Computed values

Calculations on pyrite-type zinc diselenide in Pa-3 with Boltzmann equation in the hybrid HSE06 yield a proportion of lattice thermal conductivity due to interband phonon tunnelling at room temperature (Boltzmann transport, HSE06) of 20.46 %, a HSE06 Boltzmann-transport lattice thermal conductivity anisotropy (highest/lowest direction) at room temperature of 1.00, a min. principal κL (300 K, BTE, HSE06) of 1.49 W m-1 K-1, a HSE06 average phonon linewidth-to-frequency ratio at room temperature of 5.5 % and a Tr(κph)/3 at room temperature at the HSE06 level of 1.49 W m-1 K-1.
Calculations on potassium lanthanum niobium oxide (KLaNb2O7) in Amm2 with r²SCAN+rVV10 yield a net magnetic moment μ of 0.00 μB per atom.
Calculations on ScNi5 intermetallic in F-43m with DFT-r2SCAN yield a formation energy per atom of -0.23 eV/atom.
With r²SCAN+U, we obtain for HoCrO4Br in C2/m a density ρ of 5.26 g/cm^3 and a decomposition energy (negative if stable) of 33 meV atom⁻¹.
Calculations on scandium ruthenium boride (ScRuB2) in Pnma with DFT-r2SCAN yield a density ρ of 6.22 g/cm^3, a decomposition energy (negative if stable) of 22 meV atom⁻¹, a cohesive energy (E_coh) of 6.44 eV/atom and a density of states at the Fermi level of 0.50 per eV per atom.
With r²SCANh, we obtain for Sr2SiS4 in P21 a net magnetic moment μ of 0.00 μB per atom.
With DFT-r2SCAN, we obtain for Fe7Ni intermetallic in Im-3m a compression modulus of 193 GPa.
Calculations on Pd3PtAl3Si in R3 with DFT-r2SCAN yield a density ρ of 9.07 g/cm^3, a decomposition energy (negative if stable) of 18 meV atom⁻¹, a cohesive energy (E_coh) of 5.05 eV/atom and a density of states at the Fermi level of 0.22 per eV per atom.